1. LuCuB₅O₁₀ (Ibam, no. 72): HSE theoretical bandgap energy 4.41 eV
2. EuC₂ (C2/c, no. 15): r²SCAN d ln M/d ln V 0.09, K 51.6 GPa